DFT results

## a-In–Ga–Zn–O with cation ratio In:Ga:Zn = 1:2:1, O atom (neighbours Ga at 1.90 Å (which has 4 O), Zn at 1.90 Å (4 O), In at 2.10 Å (6 O), In at 2.47 Å (6 O)), defect-free, quenched sample 3, 1 eV broadening, energy scale calibrated to ZnO's measured peak
r2SCAN with half a core hole results
remark: not checked against measurements; a learned potential made the glass
maximum cross-section σ_max of the 1st of 2 O K-edge absorption peaks: 1.06 Mb
σ_peak (O K-edge, 2nd of 2 peaks): 1.23 Mb

## InGaZnO4 quenched into the amorphous state at 270 K ps⁻¹, O atom (neighbours Ga at 1.84 Å (which has 4 O), In at 2.07 Å (5 O), In at 2.17 Å (5 O)), defect-free, quenched sample 1, 1 eV broadening, energy scale calibrated to ZnO's measured peak
r2SCAN with a full core hole results
remark: not checked against measurements; a learned potential made the glass
maximum cross-section σ_max of the 1st of 4 O K-edge absorption peaks: 1.11 Mb
σ_peak (O K-edge, 2nd of 4 peaks): 0.82 Mb
O K-edge absorption cross section at the 3rd of 4 peaks: 0.50 Mb
O K-edge absorption cross section at the 4th of 4 peaks: 0.50 Mb

## a-In–Ga–Zn–O with cation ratio In:Ga:Zn = 10:1:1, O atom (neighbours In at 2.12 Å (which has 5 O), In at 2.14 Å (5 O), In at 2.20 Å (5 O), Zn at 2.32 Å (5 O)), defect-free, quenched sample 1, 1 eV broadening, energy scale calibrated to ZnO's measured peak
r2SCAN with a full core hole results
remark: not checked against measurements; a learned potential made the glass
maximum cross-section σ_max of the 1st of 2 O K-edge absorption peaks: 1.08 Mb
σ_peak (O K-edge, 2nd of 2 peaks): 0.85 Mb

## am-Ga2O3, O atom (neighbours Ga at 1.83 Å (which has 4 O), Ga at 1.99 Å (5 O), Ga at 2.09 Å (5 O), Ga at 2.09 Å (5 O)), defect-free, quenched sample 3, 1 eV broadening, energy scale calibrated to ZnO's measured peak
LAK with a full core hole on r2SCAN geometries results
remark: not checked against measurements; a learned potential made the glass
maximum cross-section σ_max of the 1st of 2 O K-edge absorption peaks: 1.21 Mb
σ_peak (O K-edge, 2nd of 2 peaks): 0.91 Mb